Formula & Method & Remark & Formation energy relative to Al(s), CH4(g) and H2(g) [eV] \\
\hline
Al(CH3)2 on the (110) surface of tungsten & optB88-vdW//rev-vdW-DF2 & the same calculation in rev-vdW-DF2 missed its lab check; some starts fell apart, so it may be short-lived & -0.37 \\